First-principles data

| compound | theory | interfacial energy σ [J m⁻²] |
|---|---|---|
| Os on ZnS(001) | r²SCAN | 2.40 |
| La contact to InGaAs<sub>2</sub>(110) | r²SCAN | -3.36 |